First-principles data

Q: What does rVV10 give for In$_{2}$PbCl$_{2}$Br$_{2}$ (C2/m, No. 12)?
A: The bulk modulus B$_{0}$ is 21 GPa.

Q: What does PBEsol+SOC give for Ga$_{3}$Al$_{3}$P$_{4}$Sb$_{2}$ (P3m1, No. 156)?
A: The bulk modulus B$_{0}$ is 69 GPa.

Task: estimate the optB88-vdW result for Cs$_{2}$CdZnF$_{6}$ (Fm$\bar{3}$m, No. 225) (remark: doubtful: the differences between the cells may be largely numerical noise or rounding).
Answer: bulk modulus B$_{0}$ 66 GPa

Task: estimate the PET-MAD-S 1.6 (machine-learned potential) result for Pb$_{3}$SSe$_{2}$ (P$\bar{3}$m1, No. 164).
Answer: bulk modulus B$_{0}$ 50 GPa

Q: What does PBEsol give for IrRh$_{7}$ (Fm$\bar{3}$m, No. 225)?
A: The bulk modulus B$_{0}$ is 308 GPa.

Q: What does PBEsol give for Ba$_{2}$TaPbO$_{6}$ (P4/mmm, No. 123)?
A: The bulk modulus B$_{0}$ is 129 GPa.

Q: What does SevenNet-l3i5 (machine-learned potential) give for Mg7Se6Te (R3m)?
A: The bulk modulus B$_{0}$ is 42 GPa.

Task: estimate the PET-MAD-S 1.6 (machine-learned potential) result for CaYAg$_{2}$Ga$_{4}$ (Amm2, No. 38).
Answer: bulk modulus B$_{0}$ 72 GPa